DFT results

Calculations on *MoO2I2 → *MoO2I + *I on CH3*-precovered Mo(110), 7.1 CH3* nm⁻² (in-plane cell area 1.12 nm²) with harmonic transition-state theory on r2SCAN+rVV10//rev-vdW-DF2 (remark: the same calculation in rev-vdW-DF2 missed its lab check on clean surfaces' barriers; the barrier may be too high, as the path starts above the reactants' lowest state; the saddle has no imaginary mode on a rigid slab; DFT didn't follow the whole path; may be too fast, as any rise to the separated fragments isn't counted) yield a log10 k_fwd (s⁻¹) at 200 °C of 1.6, a log10 k_fwd (s⁻¹) at 300 °C of 3.4, a log10 k_fwd (s⁻¹) at 400 °C of 4.7 and a base-10 logarithm of the reaction probability per incident gas molecule at 300 °C, if not blocked by the layer of 0.0.
Calculations on an O vacancy near the interface of SiO2 on Si0.25Ge0.75(001) at its own lattice constant (interface 2, depth 1.6 Å into a-SiO2, 2 silicon neighbors) with r2SCAN meta-GGA (remark: one site in one model; shallow levels aren't counted) yield a charge state stable throughout the band gap of Si0.25Ge0.75 of 0.00 e.
Calculations on the reaction Si-H* + AlCl3 → Si-Cl* + AlHCl2 (ligand's swap with surface hydrogen) on 2×1-reconstructed Si(100) surface with each dimer atom capped by a single hydrogen atom (in-plane supercell area of 1.18 nm²) with HSE06-D3(BJ)//r2SCAN+rVV10 (remark: not checked against measurements) yield a reactant adsorption energy (negative if bound) of -0.92 eV, a reaction energy after byproduct desorption, relative to the separated reactants of 0.51 eV, a ΔE (separated reactants → adsorbed products, before desorption) of -0.49 eV and a volatile by-product desorption energy of 1.00 eV.
Calculations on an O atom (bonded to 1 In and 2 Ga; 2.80 Å from the defect) at an O vacancy (charge 0; the missing O was bonded to 2 In and 1 Ga; nearest metals Ga at 1.5 Å, In at 1.8 Å, In at 2.3 Å, Ga at 3.4 Å and Ga at 3.4 Å) in In-Ga-O in the amorphous phase (In:Ga at. ratio 1:2) with LAK on r2SCAN geometries (remark: such values missed their lab check; a learned potential made the glass) yield a C_Q (e²qQ/h) of ¹⁷O of 5.69 MHz.
With ωB97X-D3(BJ), we obtain for the gas-phase ligand-exchange reaction WBr5 + TiCl4 → WBr4Cl + TiBrCl3 a reaction entropy ΔS_r (298 K, 1 bar) of 12.2 J/(mol K) and a zero-point energy difference (products minus reactants) of 0.3 kJ/mol.
With harmonic transition-state theory on RPBE//rev-vdW-DF2, we obtain for the reaction Al(CH3)2Cl* → Al(CH3)2* + Cl* on Al-terminated Al3Ti(110) precovered with 6.4 I per nm² (1.4 nm² cell) (remark: the surface itself rearranges; the layer rearranges into a lower form than its reference; an adsorbed state may be short-lived; the layer has a lower arrangement that the search missed; the saddle has no imaginary mode on a rigid slab; counts from the reactant's rearranged layer; the top may be too high, as its layer is in a higher form than the reactant's; may be too fast, as any rise to the separated fragments isn't counted; the reactant is unbound in this method, so this means little) a log10 k_fwd (s⁻¹) at 200 °C of 2.1, a log10 k_fwd (s⁻¹) at 300 °C of 3.8 and a log10 k_fwd (s⁻¹) at 400 °C of 5.0.
Calculations on the gas-phase protolysis BI(CH3)2 + HI → BI2CH3 + CH4 with transition-state theory with Eckart tunneling on r2SCAN-D4//ωB97X-D3(BJ) (remark: the same calculation in ωB97M-V missed its lab check on rates) yield a common logarithm of the high-pressure limiting rate coefficient in cm³ molecule⁻¹ s⁻¹ at 100 °C of -25.2, a common logarithm of the high-pressure limiting rate coefficient in cm³ molecule⁻¹ s⁻¹ at 200 °C of -22.8, a common logarithm of the high-pressure limiting rate coefficient in cm³ molecule⁻¹ s⁻¹ at 300 °C of -21.2 and a common logarithm of the high-pressure limiting rate coefficient in cm³ molecule⁻¹ s⁻¹ at 400 °C of -20.0.
With HSE06 + one-dimensional multiphonon theory, we obtain for substitutional Mn on the In site (Mn_In) in cubic In2O3 (In site, CN = 6 (O), d_avg = 2.18 Å, M = 3 μB (q = +1), 4 μB (q = 0), metastable at q = 0) (remark: the host also self-traps holes; such values missed their lab check badly, and real capture can be far faster) a σ_p(T = 300 K) for direct multiphonon capture of a hole at a defect of charge 0 of 4e-17 cm², a σ_p(T = 150 K) for direct multiphonon capture of a hole at a defect of charge 0 of 2.2e-17 cm², a σ_p(T = 450 K) for direct multiphonon capture of a hole at a defect of charge 0 of 6.7e-17 cm², a nonradiative hole capture coefficient at 300 K, direct multiphonon emission, for a centre initially in charge state 0 of 2.1e-10 cm³/s and an E_a(σ_p) near 300 K, q = 0 before capture of 0.03 eV.
With r2SCAN ΔSCF on r2SCAN+rVV10 geometries, we obtain for a C atom (bonded to 2 H and C, and to O of the surface) of intact adsorbed C2H4 on hydroxyl-covered wurtzite-type ZnO(0001) bearing 5.6 bridge-bonded OH groups per square nanometer (surface coverage 0.92 nm⁻²) (remark: the slab has an unscreened polarization field; the slab's own field lowers the top's lines by roughly 0.2 eV against the substrate's; a bond of the surface opens) a C 1s core ionization energy (relative to the vacuum level of the surface with no adsorbate, calibrated using one experimental peak) of 289.42 eV.
Calculations on CuCl adsorbed on the C2H5-precovered Al-terminated θ-CuAl2(001) surface (6.2 C2H5/nm²) (in-plane cell area 1.46 nm²) with rev-vdW-DF2 (remark: this method missed its lab check on clean surfaces; the surface itself rearranges; an adsorbed state may be short-lived; the layer has a lower arrangement that the search missed) yield a ΔΔE_ads vs. clean surface (positive = weaker binding) of 0.76 eV.
Calculations on substitutional Cu on the Sn site (Cu_Sn) in rutile SnO2 (charge 0, spin 3/2, about C2v symmetry, nucleus: Sn with 6 O at 2.02 to 2.22 Å, 3.92 Å from the atom with the most spin, mean of 2 alike) with HSE06 hybrid DFT (remark: the ground state is unsure; the isotropic part lacks core polarization) yield a smallest-magnitude principal value of the ¹¹⁹Sn hyperfine tensor of 39.1 MHz, an intermediate-magnitude principal value of the ¹¹⁹Sn hyperfine tensor of 40.8 MHz and a largest-magnitude principal value of the ¹¹⁹Sn hyperfine tensor of 44.7 MHz.
Calculations on the C-Sn pair (C_O–Sn_Hf) in monoclinic HfO2 [P2_1/c] (charge +1, spin 1/2, on the O site with 3 Hf at a mean 2.08 Å, about C1 symmetry, nucleus: Hf with 7 O at 2.04 to 2.25 Å, 3.07 Å from the atom with the most spin) with DD-PBE0 on HSE06 geometries (remark: this charge is never the stable one) yield a N↑ − N↓ in the atom's Voronoi cell of 0.007 electrons.
With r2SCAN on r2SCAN+rVV10 geometries, we obtain for γ-InSe (R3m) with As on 2% of the Se sites (3.4×10²⁰ cm⁻³) (bulk layered crystal, periodic array of neutral dopants, site beside 3 In (in its layer's lower half, along z), at the undoped r2SCAN+rVV10 lattice, site symmetry 3m, no spin-orbit coupling) (remark: the same calculation in HSE06 missed its lab check; another form is close in energy, and other methods may prefer it) a m*_h,opt of 0.495 m₀ and an unscreened free-carrier plasma energy of 0.972 eV.
With r2SCAN meta-GGA, we obtain for BN [P63mc] (wurtzite structure, in tension along [0001], other stresses relaxed) a small-strain Young's modulus of 1051 GPa.
With B2GP-PLYP-D3(BJ)//ωB97X-D3(BJ), we obtain for gaseous TeCl(NiPr2) (name: chloro(diisopropylamido)tellurium) (remark: not checked against measurements) an ionization energy without geometry relaxation of 7.95 eV, an EA (vertical) of 0.11 eV, an adiabatic electron affinity (AEA) of 1.49 eV and a vertical detachment energy (VDE) of the anion of 2.99 eV.
Calculations on the first activated complex in the rupture of the Si-N bond of the SiCN model cluster SiF3-NHSi(CH3)3 by the F⁻ anion in aqueous medium (3 further explicit waters, etchant at 1 mol/L, associative path; at this point: Si-F forms) with ωB97M-V/SMD//B3LYP-D4 yield a WBI(Si–N_leaving) of 0.89, an intrinsic atomic orbital (IAO) charge on the Si center of 2.05 e and a partial charge on the leaving nitrogen from intrinsic atomic orbital analysis of -1.20 e.
With r2SCAN meta-GGA, we obtain for a Zn atom (bonded to 5 O; 3.98 Å from the defect) at an O vacancy holding one H (charge -1; as H on metal; the missing O was bonded to 1 Ga and 3 Zn; nearest metals Zn at 1.8 Å, Zn at 1.9 Å, Zn at 1.9 Å, Ga at 2.3 Å and Zn at 3.2 Å) in Ga-Zn-O in the amorphous phase (Ga:Zn at. ratio 1:2) (remark: not checked against measurements; a learned potential made the glass; metals trap two of the electrons, and in HSE06 such forms are almost never as stable as charge +1; without the cell's charged background, about 0.2 eV higher per unit of positive charge; with the core hole its sign may differ) an initial-state Zn 1s core-level binding energy shift relative to the Zn average in the defect-free film of 0.08 eV and a change in the atom's initial-state Zn 1s binding energy on introducing the defect of -0.11 eV.
With r2SCAN meta-GGA, we obtain for substitutional Cr on the In site (Cr_In) in cubic ordered In0.25Al0.75P [P-43m] (chemically ordered alloy) a nearest-neighbour distance d_NN of Cr (neighbour: P), charge -2 of 2.43 Å and a chromium displacement from the lattice site in the -2 charge state of 0.00 Å.
Calculations on a gain peak (mostly the C-H stretch of CH3 bonded to Al and Ru) in the infrared difference spectrum (after less before, reacting groups only, field normal to the surface, 20 cm-1 line width) of the step AlMe3 → AlMe2* + Me* on clean (0001) surface of ruthenium (in-plane cell area of 1.0 nm²) with r2SCAN+rVV10 (remark: such values missed their lab check in r2SCAN+rVV10; the product may have lower forms) yield a wave number (harmonic) of 2976 1/cm.
Calculations on amorphous indium zinc oxide (1:2 In:Zn) with one O replaced by N (nearest neighbors of the original O atom: Zn (1.94 Å), In (2.17 Å), In (2.17 Å), Zn (2.32 Å)) with HSE06 (relaxed in HSE06) (remark: a learned potential made the glass; not checked against measurements, and a related check on crystals missed; one site in one model; includes a lasting rearrangement of the glass) yield a transition level ε(+1/0) measured down from the CBM of 0.99 eV, a transition level ε(0/−1) measured down from the CBM of 0.37 eV, a transition level ε(+1/−1) measured from the VBM of 1.45 eV, a transition level ε(+1/0) measured from the VBM of 1.14 eV and a transition level ε(0/−1) measured from the VBM of 1.77 eV.
With r2SCAN meta-GGA, we obtain for ZrO2 in the monoclinic P21/c phase, Al substituting on 6.25% of cation sites and H on 3.12% of anion sites (cell and ions relaxed to zero stress, single Zr30Al2O62H2 SQS cell) (remark: not checked against measurements) an energy relative to the polar orthorhombic Pca2_1 phase of -37.1 meV per formula unit.
With r2SCAN on HSE06 geometries, we obtain for the Mg-Zn pair (Mg_Al–Zn_Al) in 2H-AlN (Q = -1, S = 1/2, point group ~Cs) a net unpaired spin on all aluminum atoms combined of 0.00 electrons, a net unpaired spin on all magnesium atoms combined of 0.01 electrons, a net unpaired spin on all nitrogen atoms combined of 0.93 electrons and a net unpaired spin on all zinc atoms combined of 0.06 electrons.
Calculations on an O atom (bonded to 1 In and 2 Ga; 3.26 Å from the defect) at an O vacancy (charge 0; the missing O was bonded to 2 Ga and 1 Zn; nearest metals Ga at 1.5 Å, Zn at 1.8 Å, In at 2.5 Å, Ga at 3.0 Å and Zn at 3.2 Å) in amorphous 2:3:1 indium-gallium-zinc oxide with LAK on r2SCAN geometries (remark: such values missed their lab check; a learned potential made the glass) yield a C_Q (e²qQ/h) of ¹⁷O of 3.85 MHz.
With PBEsol at r2SCAN's lattice, we obtain for the Al-P pair (Al_Ge–P_Ge) in hexagonal GeO2 (charge 0, C1 symmetry, local vibrational mode: the highest of 12, mainly a stretch of O-P) (remark: its lab check passed, but had no case like this) a wave number within the harmonic approximation of 1153 1/cm.
With PBEsol ΔSCF on r2SCAN+rVV10 geometries, we obtain for a surface Ti atom (bonded to 7 Si, and to F and C of the adsorbate; level with the adsorbate-free surface's top heavy atom; one of 2 alike) beside intact adsorbed CF2 on bare C54-TiSi2(001) (coverage 0.64 per nm²) (remark: its lab check passed, but had no case like this; the thin slab distorts; the surface is metastable, as it has a lower form; at best metastable, as a reacted form is lower) an E_B(Ti 2p3/2) − E_B(substrate Ti 2p3/2) of 0.49 eV.
Calculations on a (V_S + 2H) defect near the interface of amorphous SiO2 with a MoS2 monolayer (1.5 Å from interface 1, on the MoS2 monolayer side) with HISS (remark: one site in one model; not checked against measurements) yield a reaction energy for passivation exchanging atoms with gas-phase H2, Fermi level at mid-gap of monolayer MoS2, exothermic negative of -0.36 eV.
Calculations on an unsaturated bond on a Ge atom bonded to three O atoms, close to the interface of GeO2 on Ge(110) (within non-crystalline GeO2, 2.0 Å from interface no. 2) with r2SCAN meta-GGA (remark: one site in one model; shallow levels aren't counted) yield a charge state of lowest formation energy over the whole Ge band gap of 0.00 e.
Calculations on Ta-doped α-Ga2O3 (space group R-3c), 1.56% Ta on the Ga sublattice, 6.5×10²⁰ cm⁻³ (periodic array of neutral dopants, undoped r2SCAN lattice, site symmetry 1, no SOC) with r2SCAN meta-GGA (remark: not checked against measurements; another form is close in energy, and other methods may prefer it) yield an E − E_VBM of the second-lowest majority-spin Ta d level in the conduction band, band average of 4.90 eV, a bottom of the second-lowest majority-spin Ta d level in the conduction band above the valence band edge of 4.82 eV, a top of the second-lowest majority-spin Ta d level in the conduction band above the valence band edge of 5.01 eV, a filling of the second-lowest majority-channel Ta d resonance in the conduction band of 0.0 % and a Ta character of the second-lowest majority-spin Ta d resonance in the conduction band of 71 %.
Calculations on polar o-phase (Pca21) Hf0.5Zr0.5O2(001) with TiC(110) top and bottom contacts shorted together (8 cation planes thick, ordered alloy, rock-salt TiC strained to fit the film, single domain, polarization counted from cubic fluorite, at the interface that the polarization points away from) with r2SCAN+rVV10 (remark: not checked against measurements; an electrode reconstructed; an interface reacted; the film reconstructed here) yield an interfacial O–C contact density (O in the film, C in the electrode) of 1.3 per nm², a shortest contact distance between film O and electrode C atoms of 1.41 Å, an interatomic distance averaged over O(film)···C(electrode) contacts of 1.41 Å, an interfacial O–Ti contact density (O in the film, Ti in the electrode) of 16.4 per nm², a shortest contact distance between film O and electrode Ti atoms of 1.93 Å and an interatomic distance averaged over O(film)···Ti(electrode) contacts of 2.13 Å.
Calculations on a Zn atom (bonded to 4 O; 3.79 Å from the defect) at an O vacancy holding two H (charge +2; as one H on metal and a hydroxyl; the missing O was bonded to 1 In, 1 Ga and 2 Zn; nearest metals Ga at 1.9 Å, Zn at 2.0 Å, In at 2.6 Å, Ga at 3.3 Å and Zn at 3.5 Å) in amorphous 1:1:4 indium-gallium-zinc oxide with HSE06 on r2SCAN geometries (remark: such values missed their lab check; a learned potential made the glass; the structure isn't a minimum in HSE06) yield a nuclear quadrupole coupling constant C_Q of ⁶⁷Zn of 15.3 MHz.
Calculations on a V_O–F complex near the interface of SiO2 with Si(001), model 3 (within non-crystalline SiO2, 1.8 Å from interface no. 1) with HISS (remark: one site in one model; its depth differs with its charge; the same calculation in HSE06 missed its lab check) yield a thermodynamic charge-state transition energy (+1/0) from the top of the silicon valence band of 0.96 eV and a thermodynamic charge-state transition energy (0/-1) from the top of the silicon valence band of 1.41 eV.
Calculations on an O atom (bonded to 2 In and 1 Ga; 2.56 Å from the defect) at an O vacancy holding one H (charge +1; as H on metal; the missing O was bonded to 2 In, 1 Ga and 1 Zn; nearest metals Ga at 1.7 Å, In at 2.2 Å, In at 2.3 Å, Zn at 2.7 Å and Ga at 3.2 Å) in amorphous In-Ga-Zn oxide (In:Ga:Zn = 3:1:1) with r2SCAN meta-GGA (remark: such values missed their lab check; a learned potential made the glass; includes a lasting rearrangement of the glass) yield a C_Q (e²qQ/h) of ¹⁷O of 5.71 MHz and an electric field gradient asymmetry parameter of 0.25.